Computed values

dibismuth tetroxide (BiO2) (space group No. 15), -2.4% [100] uniaxial strain, lateral dimensions fixed
functional: vdW-DF3-opt2
strain energy: 5.388 meV/atom
σ (uniaxial, tension positive): -4.726 GPa

Sr2AgO2Cl (space group No. 166)
functional: r²SCAN
effective mass of electrons: 0.68 m_0

PdNi2Ga (space group P4/mmm), +1.6% biaxial strain in the (110) plane, other dimensions held
functional: HSE
remark: doubtful: it relaxed to a cell whose proportions differ from the given one's by over 8%
net magnetization: 0.35 μB per atom

Sr2SiO4 (space group Fddd)
functional: DFT-LDA
remark: doubtful
directionally averaged hole effective mass (harmonic mean): 1.991 m_0

Ni5In (space group No. 189)
functional: PBEsol+DMFT
maximum long-time d-shell magnetic moment in the paramagnetic phase: 0.242 Bohr magnetons
maximum short-time (τ = 0) d-shell moment: 1.020 Bohr magnetons
quasiparticle mass renormalisation: 2.035

TaRu2Al (space group No. 119)
functional: r²SCAN
atomic volume: 14.7 Å³/atom

Mg2Sc2Pd (space group I4/mmm)
functional: r²SCAN
lowest zone-center optical phonon frequency (negative if imaginary): 96.45 cm^-1

Sr3ZnO4 (space group I-42m)
functional: HSE
calculated bandgap: 3.60 eV

NbWV4 (space group No. 216)
functional: HSE
bulk modulus K: 242 GPa

GaSnO2 (space group R-3m)
functional: HSE
calculated bandgap: 0.00 eV

K2NaNbSe4 (space group No. 121)
functional: r²SCAN
calculated lowest direct bandgap: 1.843 eV

TiTaHfAl5 (space group No. 123)
functional: PET-OMat-S (machine-learned potential)
bulk modulus K: 114 GPa

Cs2Hg3Ti2S8 (space group No. 2)
functional: MACE-MPA-0 (machine-learned potential)
lowest zone-center optical phonon frequency (negative if imaginary): 24.44 cm^-1

Pd3PtAg2S6 (space group No. 164)
functional: MACE-MPA-0 (machine-learned potential)
atomic volume: 19.3 Å³/atom

PbSeS (space group No. 31)
functional: HSE
maximum phonon frequency at Γ (simulation cell): 398.7 cm^-1

Ba3CaFeRuO9 (space group P3m1)
functional: SCAN
calculated bandgap: 0.38 eV